{"formula": "wurtzite Al0.67Sc0.33N co-doped with Ti on 2.08% of cation sites and C on 2.08% of anion sites", "case": "zero stress, one Al31Sc16TiCN47 special quasirandom structure (SQS)", "xc": "r2SCAN+rVV10", "ECN of N": 3.8, "average first-shell bond length of N [Å]": 1.947, "ECN of C": 3.6, "average first-shell bond length of C [Å]": 2.022}
{"formula": "gas-phase dissociative electron attachment e⁻ + 4-FC6H4NH2 → C6H4F (SMILES Fc1cc[c]cc1) + NH2⁻", "case": "parent molecule: 4-fluoroaniline", "xc": "CCSD(T)//ωB97X-D3(BJ)", "remark": "not checked against measurements", "minimum energy thermochemically required for the reaction at 0 K [eV]": 3.67}
{"formula": "amorphous 3:1:2 indium-gallium-zinc oxide", "case": "Zn atom (bonded to 5 O at 1.96 to 2.21 Å), melt-quench model no. 6, without defects", "xc": "LAK on r2SCAN geometries", "remark": "such values missed their lab check; a learned potential made the glass", "⁶⁷Zn quadrupolar coupling constant C_Q [MHz]": -18.9}
{"formula": "additional indium atom in the amorphous SiO2 matrix", "case": "total cell charge 0, mean over cells of the lowest-energy site", "xc": "PBEsol on r2SCAN geometries", "remark": "not checked against measurements; a learned potential made the glass", "formation energy with μ_In = E(bulk In) [eV]": 2.47, "solution energy (atomic In reference) [eV]": -0.25}
{"formula": "N_O in a-InGaZnO4 (cooling rate 3 K/ps)", "case": "on the oxygen site formerly bound to gallium at 1.85 Å, zinc at 1.97 and 2.14 Å and indium at 2.21 Å", "xc": "HSE", "remark": "a learned potential made the glass; not checked against measurements, and a related check on crystals missed; a single hole may be bound too weakly; one site in one model; includes a lasting rearrangement of the glass", "(0/+) thermodynamic transition level below the conduction band edge [eV]": 1.17, "(0/+) thermodynamic transition level above the valence band edge [eV]": 1.37}
{"formula": "BH2F/Ir(211)", "xc": "detailed balance with unit sticking on RPBE//rev-vdW-DF2", "remark": "the same calculation in rev-vdW-DF2 missed its lab check on binding energies; a bond is so stretched that an adsorbate may be little more than its pieces; some starts fell apart, so it may be short-lived", "common logarithm of the desorption rate coefficient k_des in s⁻¹ at 200 °C": 8.6, "common logarithm of the desorption rate coefficient k_des in s⁻¹ at 300 °C": 10.0, "common logarithm of the desorption rate coefficient k_des in s⁻¹ at 400 °C": 10.9}
{"formula": "gas-phase dissociative ionization e⁻ + GeMe3Et → GeMe2Et⁺ + CH3 + 2 e⁻", "xc": "ωB97M-V//ωB97X-D3(BJ)", "remark": "not checked against measurements", "minimum energy thermochemically required for the reaction at 0 K [eV]": 9.59}
{"formula": "α-quartz SiO2(0001) with 9.7 F per nm²", "case": "etch step (*O)SiF3 + HCl(g) → *OH + SiClF3(g) (HCl breaking the last Si-O back bond; once the site has reacted with 1 HF), 1.44 nm² cell", "xc": "r2SCAN+rVV10", "Si-Cl distance at the transition state (a bond that the reaction forms) [Å]": 2.48, "O-H distance at the transition state (a bond that the reaction forms) [Å]": 1.17, "scissile Cl–H bond length in the transition structure [Å]": 1.61, "scissile Si–O bond length in the transition structure [Å]": 1.74, "lower-bound value of the transition structure's imaginary frequency [cm⁻¹]": 641}
{"formula": "O-precovered Mo(110) (θ_O = 0.5 ML, 2×1, threefold hollows) after F adsorption to a coverage of 10.7 nm⁻²", "case": "reaction 1/2 F2(g) → F(surface), 1.12 nm^2 surface supercell", "xc": "rev-vdW-DF2//r2SCAN+rVV10", "remark": "r2SCAN+rVV10 missed its lab check; a rebuilt layer, which a real surface needn't reach", "average reaction energy from zero to this coverage [eV]": -3.42, "mean ΔE_rxn from 7.2 nm⁻² up to this coverage [eV]": -2.84}
{"formula": "hcp Ru (11-28)[1-100] symmetric tilt grain boundary", "xc": "r²SCAN", "maximum interstitial hole radius (hole center to nearest nucleus) [Å]": 2.11}
{"formula": "SiO2/Si0.75Ge0.25(001) strained to Si", "case": "Si dangling bond (backed by two Si and one Ge, a model of the Pb1 centre) near the interface, 1.0 Å into the Si0.75Ge0.25 from interface 1, total charge 0, reaction: Si-H + H2O → Si-OH + H2", "xc": "HSE", "remark": "one path at one site in one model; the products have a lower arrangement; not checked against measurements", "activation energy of the reverse reaction [eV]": 1.49, "reaction energy [eV]": 0.65}
{"formula": "(010)-oriented YF3 surface", "case": "reaction Y* + TMEDA(g) → Y(TMEDA)* (TMEDA = tetramethylethylenediamine) at a top Y atom (originally bonded to 8 F), 1.66 nm^2 surface supercell", "xc": "RPBE//r2SCAN+rVV10", "remark": "not checked against measurements", "ΔE_rxn for the ligand-uptake step [eV]": 0.48}
{"formula": "amorphous 1:4:1 indium-gallium-zinc oxide", "case": "Ga atom (neighbours O at 1.83, 1.88 and 1.95 Å; nearest metal Zn at 3.04 Å; 1.77 Å from the defect) with the most spin in its sphere at an O vacancy (charge +1; the missing O was bonded to 3 Ga; nearest metals Ga at 1.8 Å, Ga at 2.4 Å, Ga at 2.8 Å, Ga at 2.9 Å and Ga at 3.1 Å)", "xc": "LAK on r2SCAN geometries", "remark": "not checked against measurements; a learned potential made the glass; the isotropic part lacks core polarization; this form is never the stable one in HSE06", "isotropic hyperfine parameter for ⁶⁹Ga [MHz]": 3187, "smallest-magnitude ⁶⁹Ga A-tensor principal value [MHz]": 3101, "intermediate-magnitude principal value of the ⁶⁹Ga hyperfine tensor [MHz]": 3103, "largest-magnitude principal value of the ⁶⁹Ga hyperfine tensor [MHz]": 3358}
{"formula": "wurtzite AlN (10-10) slab model (space group P63mc, 6 cation layers, no substrate)", "case": "(2×1) surface cell of 31 Å², 1 H2O adsorbed per side", "xc": "r2SCAN+rVV10", "remark": "not checked against measurements", "longitudinal surface stress along the 6.20 Å edge of the surface cell (negative if compressive) [N/m]": 3.96, "surface stress perpendicular to the 6.20 Å cell edge (tensile positive) [N/m]": 0.78, "magnitude of the shear component of the surface stress along the 6.20 Å axis [N/m]": 0.11}
{"formula": "gas-phase reaction Fe(C2Me2)(CO)4 → Fe(C2Me2)(CO)3 + CO", "case": "C2Me2: 2-butyne", "xc": "ωB97M(2)//PBE0-D3(BJ)", "remark": "this method missed its lab check", "bond dissociation enthalpy at 298 K [kJ/mol]": 95.7}
{"formula": "In–As bond cleavage in InCl2(H2O)-AsH2 (a cluster model of InAs) by HBr in aqueous solution", "case": "microsolvated by 3 additional H2O, c(preassociated etchant) = 1 mol/L, entering ligand first adds to the metal center", "xc": "LC-ωPBE-D3(BJ)/SMD//B3LYP-D4", "remark": "this method missed its lab check; the change with temperature is unreliable; the metal has fewer neighbors than in many solids, so may react far more easily than its film; the metal may hold too few waters; ωB97M-V's barriers on metals are below measured ones", "lg(k/s⁻¹) per bond from Eyring theory at 80 °C and c(preassociated etchant) = 1 mol/L": 7.0}
{"formula": "hexagonal lanthana", "case": "Ni interstitial", "xc": "r2SCAN with HSE06 band edges", "remark": "a lower state may be missing", "ZPL position for electron capture by a center of charge +2 [eV]": 2.77, "relaxation energy E_rel (electron capture, initial charge +2) [eV]": 1.33, "average phonon energy for electron capture in charge state +2 [meV]": 44, "classical nonradiative multiphonon (NMP) barrier for electron capture in charge state +2 [eV]": 0.39, "luminescence band width at 300 K for capture of an electron by the defect with charge +2 [eV]": 0.68}
{"formula": "amorphous oxide of In and Zn in the atomic ratio 1:2", "case": "In atom (with a share of the trapped electrons; neighbours O at 2.17, 2.20, 2.34 and 2.45 Å; nearest metal Zn at 2.68 Å; 2.53 Å from the defect) at interstitial H (charge -1; as a hydroxyl; nearest metals Zn at 2.5 Å, Zn at 2.5 Å, In at 2.5 Å, Zn at 2.6 Å and Zn at 2.8 Å)", "xc": "LAK ΔSCF on r2SCAN geometries", "remark": "not checked against measurements; a learned potential made the glass; metals trap two of the electrons, and in HSE06 such forms are almost never as stable as charge +1; without the cell's charged background, about 0.2 eV higher per unit of positive charge", "In 3d binding energy relative to the average for indium in the defect-free film [eV]": 0.06}
{"formula": "Co + Re system (two neutral atoms in free space)", "case": "lowest-energy electronic solution found, head-on encounter, energy as E_CM", "xc": "scalar-relativistic r2SCAN", "remark": "not checked against measurements", "apsis of the collision at 300 eV [Å]": 0.848, "apsis of the collision at 1000 eV [Å]": 0.644, "apsis of the collision at 3000 eV [Å]": 0.469}
{"formula": "Ta5Ga3", "sg": "I4/mcm, no. 140", "case": "r²SCAN geometry", "xc": "r²SCAN", "ballistic conductance per unit area across the (001) plane [×10¹⁵ S/m²]": 0.452, "ballistic conductance per unit area across the (100) plane [×10¹⁵ S/m²]": 0.263, "ballistic conductance per unit area across the (110) plane [×10¹⁵ S/m²]": 0.255, "ballistic conductance per unit area across the (101) plane [×10¹⁵ S/m²]": 0.434, "ballistic conductance per unit area across the (111) plane [×10¹⁵ S/m²]": 0.414}
{"formula": "atomic Rh adsorbed on Rh(111) precovered with 9.9 AlCl per nm²", "case": "cell cross-section 1.01 nm^2", "xc": "RPBE//rev-vdW-DF2", "remark": "the same calculation in rev-vdW-DF2 missed its lab check on clean surfaces", "ΔE_f (reference: Rh(s)) [eV]": 0.50, "ΔE_ads relative to the clean surface (positive = weaker adsorption) [eV]": -0.87}
{"formula": "zinc-blende gallium(III) phosphide", "case": "Si–vacancy defect pair (Si_Ga–Vac_P), minimum-energy configuration at every charge state", "xc": "r²SCAN", "remark": "not checked against measurements", "lowest eigenvalue of the elastic dipole tensor in charge state 0 (positive for lattice expansion) [eV]": -18.0, "intermediate eigenvalue of the elastic dipole tensor in charge state 0 (positive for lattice expansion) [eV]": -7.8, "largest principal value of the elastic dipole tensor in charge state 0 (positive for lattice expansion) [eV]": 1.9}
{"formula": "single bismuth atom adsorbed on a suspended InSe monolayer", "xc": "HSE", "remark": "the carrier is lower when delocalised; the same atoms are lower as another defect; such values missed their lab check", "(-/0) thermodynamic transition level above the valence band edge [eV]": 2.72, "(-/0) thermodynamic transition level below the conduction band edge [eV]": -0.45, "vacuum-referenced (0/-1) charge transition level [eV]": -3.72}
{"formula": "post-reaction complex of the ligand exchange MoO2F2 + AlH3 → MoH(O)2F + AlH2F in the gas phase", "case": "singlet state", "xc": "ωB97X-D3(BJ)", "interatomic distance R(Mo-F) for the bond cleaved during the reaction [Å]": 3.68, "MBO(Mo–F) for the bond broken during the reaction": 0.00, "interatomic distance R(Al-H) for the bond cleaved during the reaction [Å]": 3.44, "MBO(Al–H) for the bond broken during the reaction": 0.00, "separation of the molybdenum and hydrogen atoms between which the reaction forms a bond [Å]": 1.68, "Mo–H Mayer BO (bond made in the reaction)": 0.94}
{"formula": "bare C54-phase TiSi2(001)", "case": "reaction MoO2Cl2 → MoO2Cl* + Cl* at a full inhibitor layer of pyridine (bound by pyridine → C5H4N* + H*; 3.8 per nm²), less one molecule per cell,, 1.57 nm² slab cell, gas phase at 10 Pa", "xc": "transition-state theory on optB88-vdW//r2SCAN+rVV10", "remark": "not checked against measurements; from a constrained structure, not a true saddle; other bonds change too; the slab has a lower form; with estimated vibrations", "log10 of the site-normalized net reaction rate in s⁻¹ at 250 °C, with competing channels neglected": 4.2, "log10 of the site-normalized net reaction rate in s⁻¹ at 400 °C, with competing channels neglected": 4.2, "log10 of the site-normalized net reaction rate in s⁻¹ at 550 °C, with competing channels neglected": 4.1}
{"formula": "clean Ru(0001) compared with amorphous SiO2 with an OH density of 4.1 nm⁻²", "case": "initial uptake of tricarbonyl(trimethylenemethane)ruthenium after the inhibitor 1-hexyne (100 Pa; a full layer wherever it stays), gas-phase precursor at a pressure of 10 Pa", "xc": "transition-state theory on rev-vdW-DF2//r2SCAN+rVV10 (no better than guessing on published processes)", "remark": "this method missed its lab check on sticking probabilities; first steps on ideal surfaces, not a film's selectivity; one patch of a glass that a learned potential made; the reference surface relaxed to a lower form; the slab has a lower form; this approach missed its lab check on selectivity; uptake on Ru(0001) may be too low", "log10 uptake rate on Ru(0001) minus log10 uptake rate on SiO2 at 150 °C": -90.5}
{"formula": "amorphous HfO2 film surface with an areal OH density of 6.7/nm²", "case": "reaction C4H12NSi* + H2O → C4H13NOSi + H* at a full inhibitor layer of bis(dimethylamino)dimethylsilane (bound by SiMe2(NMe2)2 + H* → SiC4H12N* + C2H7N; 1.7 per nm²), simulation cell cross-section 1.19 nm²", "xc": "r2SCAN+rVV10", "remark": "one patch of a glass that a learned potential made; the saddle covers only part of the step", "d_TS(Si–O) of the bond formed in the reaction [Å]": 2.25, "d_TS(H–O) of the bond formed in the reaction [Å]": 0.97, "d_TS(O–H) of the bond cleaved in the reaction [Å]": 2.51, "d_TS(Si–O) of the bond cleaved in the reaction [Å]": 1.74, "minimum possible magnitude of the transition state's imaginary frequency [cm⁻¹]": 121}
{"formula": "amorphous 4:2:3 indium-gallium-zinc oxide", "case": "O atom (neighbours Zn at 1.91 Å (which has 4 O), Zn at 2.04 Å (5 O), In at 2.12 Å (6 O)), defect-free melt-quenched model 4, after rearrangement to a lower-energy configuration, 1 eV broadening, energies calibrated against the measured peak of ZnO", "xc": "r2SCAN with a full core hole", "remark": "not checked against measurements; a learned potential made the glass", "O K-edge XANES peak height (absolute cross section, peak 1 of 2) [Mb]": 0.94, "O K-edge absorption cross section at the 2nd of 2 peaks [Mb]": 0.47}
{"formula": "a shorted capacitor of polar (Pca21) Hf0.5Zr0.5O2 (001) between Mo(110) electrodes", "case": "8 cation planes thick, ordered alloy, bcc Mo strained to fit the film, abrupt single-domain model, polarization counted from cubic fluorite, with 1/2 H added for each outermost cation at its top interface, polarized away from the top interface, at the interface that the polarization points away from", "xc": "r2SCAN+rVV10", "remark": "not checked against measurements", "out-of-plane separation Δz between the film's outermost cations and the electrode's terminating plane [Å]": 2.83, "interface-plane rumpling on the electrode side [Å]": 0.28, "Bader charge per unit area of the electrode half nearer the interface [e/nm²]": 4.57, "average atoms-in-molecules (AIM) charge q(H) of the film's outermost hydrogen [e]": -0.51, "average atoms-in-molecules (AIM) charge q(O) of the film's outermost oxygen [e]": -1.24, "maximum height of the film's H atoms above its outermost cation plane [Å]": 1.79}
{"formula": "amorphous oxide of In and Zn in the atomic ratio 5:1", "case": "In atom (bonded to 6 O; 3.88 Å from the defect) at an O vacancy (charge 0; the missing O was bonded to 4 In; nearest metals In at 2.1 Å, In at 2.2 Å, In at 2.6 Å, In at 2.7 Å and Zn at 3.3 Å)", "xc": "r²SCAN", "remark": "not checked against measurements; a learned potential made the glass; the structure isn't a minimum in HSE06; with the core hole its sign may differ", "In 1s BE shift (initial state only) vs. mean In BE of the defect-free film [eV]": 0.10, "In 1s binding energy shift in the initial-state approximation, relative to the same atom without the defect [eV]": 0.17}
{"formula": "gas-phase reaction AlMe2(OMe) → AlMe2 + OMe", "xc": "CCSD(T)//PBE0-D3(BJ)", "remark": "not checked against measurements", "bond dissociation enthalpy at 298 K [kJ/mol]": 493.0}
{"formula": "Ni-doped tetragonal (P42/nmc) HfO2 with Ni on 9.38% of cation sites and compensating vacancies on 4.69% of O sites", "case": "zero stress, one Hf29Ni3O61 special quasirandom structure (SQS)", "xc": "HSE", "remark": "the same calculation in r2SCAN+rVV10 missed its lab check; the tetragonal cell is distorted, and is tetragonal only on average", "average clamped static dielectric constant": 21.5, "smallest principal static relative permittivity, strain-clamped": 20.4, "intermediate principal component of the static permittivity tensor (clamped)": 21.9, "maximum principal value of the clamped static dielectric tensor (constant strain)": 22.2}